{"formula": "InMn4Nb", "sg": "#216", "case": "point defect Ge_In, on 1 of 4 sublattice sites", "xc": "PET-OMat-S (machine-learned potential)", "energy of substitution [eV]": -0.2}
{"formula": "AuPtCa2", "sg": "#38", "case": "point defect Ni_Pt, on 1 of 6 sublattice sites", "xc": "SevenNet-0 (machine-learned potential)", "energy of substitution [eV]": 1.7}
{"formula": "LuAP (LuAlO3)", "sg": "#74", "case": "point defect Pb_Al, on 1 of 8 sublattice sites", "xc": "MACE-MPA-0 (machine-learned potential)", "energy of substitution [eV]": 8.7}
{"formula": "AlAsSiS", "case": "point defect Ga_Al in a sheet, on 1 of 12 sublattice sites", "xc": "HSE06 hybrid DFT", "energy of substitution [eV]": 0.5}
{"formula": "LaAu7Zn5", "sg": "C2", "case": "Pt substituting for Au (next to 9 Au, 1 La and 4 Zn), 1 in 14", "xc": "DFT (PBEsol)", "energy of substitution [eV]": -0.2}
{"formula": "potassium tribromide (KBr3)", "sg": "#166", "case": "point defect Se_Br (2-fold site), on 1 of 24 sublattice sites", "xc": "DFT-LDA", "energy of substitution [eV]": 1.7}
{"formula": "SnZr2SiTe2", "sg": "#115", "case": "point defect Ta_Zr, on 1 of 8 sublattice sites", "xc": "r2SCAN meta-GGA", "energy of substitution [eV]": 2.4}
{"formula": "Au2Ti", "sg": "#139", "case": "point defect Pd_Au, on 1 of 18 sublattice sites", "xc": "N12", "remark": "doubtful: it includes the strain energy of another functional's geometry", "energy of substitution [eV]": -0.6}
{"formula": "Ag2MgBa3", "sg": "#123", "case": "point defect Pt_Ag, on 1 of 8 sublattice sites", "xc": "r2SCAN meta-GGA", "energy of substitution [eV]": -1.1}
{"formula": "digallium pentatelluride (Ga2Te5)", "sg": "#87", "case": "point defect Mg_Te (4-fold site), on 1 of 40 sublattice sites", "xc": "HSE06 hybrid DFT", "energy of substitution [eV]": -1.5}
{"formula": "GaMnGe", "sg": "#129", "case": "point defect Pt_Ge, on 1 of 8 sublattice sites", "xc": "SOGGA11", "remark": "doubtful: it includes the strain energy of another functional's geometry", "energy of substitution [eV]": -0.9}
{"formula": "Zr3Al2Zn3N8", "sg": "#8", "case": "point defect S_N (site 5 of 6), on 1 of 16 sublattice sites", "xc": "DFT (PBEsol)", "energy of substitution [eV]": -0.5}
{"formula": "Ba2Pd4SbBi3", "sg": "#21", "case": "point defect Cd_Pd (site 2 of 3), on 1 of 12 sublattice sites", "xc": "r2SCAN meta-GGA", "remark": "doubtful: it includes the strain energy of another functional's geometry", "energy of substitution [eV]": 0.4}
{"formula": "Cu3SbSe4", "sg": "I-42m", "case": "Ir substituting for Sb, 1 in 4", "xc": "DFT (PBEsol)", "energy of substitution [eV]": 0.9}
{"formula": "Mo2Ga2C", "sg": "P63/mmc", "case": "As substituting for Ga, 1 in 16", "xc": "DFT (PBEsol)", "remark": "doubtful", "energy of substitution [eV]": -0.1}
{"formula": "Al6In2As3Sb5", "sg": "#160", "case": "point defect Te_Sb (site 5 of 5), on 1 of 15 sublattice sites", "xc": "DFT (PBEsol)", "remark": "doubtful: it relaxed to a cell whose proportions differ from the given one's by over 8%", "energy of substitution [eV]": 0.3}
{"formula": "Ge2Sb2SeTe4", "sg": "#8", "case": "point defect Sn_Sb (next to 2 Se and 4 Te), on 1 of 8 sublattice sites", "xc": "HSE06 hybrid DFT", "remark": "doubtful: it includes the strain energy of another functional's geometry", "energy of substitution [eV]": -0.2}
{"formula": "Ga2Al4N3P3", "sg": "P3m1", "case": "Te substituting for P (next to 4 Ga), 1 in 12", "xc": "r²SCAN+rVV10", "remark": "doubtful", "energy of substitution [eV]": 2.0}
{"formula": "Mn4HfSc", "sg": "#216", "case": "point defect Re_Mn, on 1 of 16 sublattice sites", "xc": "DFT (PBEsol)", "energy of substitution [eV]": -0.2}
{"formula": "γ′-trinickel aluminide", "sg": "#221", "case": "point defect Au_Al, on 1 of 8 sublattice sites", "xc": "r²SCAN+rVV10", "energy of substitution [eV]": 2.7}
{"formula": "cubic calcium metasilicate perovskite", "case": "point defect Rh_Ca, on 1 of 8 sublattice sites", "xc": "HSE06 hybrid DFT", "remark": "doubtful: it includes the strain energy of another functional's geometry", "energy of substitution [eV]": 8.0}
{"formula": "SnZnMg", "sg": "#36", "case": "point defect In_Zn, on 1 of 8 sublattice sites", "xc": "r2SCAN meta-GGA", "energy of substitution [eV]": 0.5}
{"formula": "Y4SiAs2Se", "sg": "#119", "case": "point defect S_As (site 2 of 2), on 1 of 8 sublattice sites", "xc": "mBEEF", "remark": "doubtful: it includes the strain energy of another functional's geometry", "energy of substitution [eV]": -1.3}
{"formula": "ZnY6Te3S2", "sg": "#12", "case": "point defect P_S, on 1 of 6 sublattice sites", "xc": "MACE-MPA-0 (machine-learned potential)", "energy of substitution [eV]": 0.6}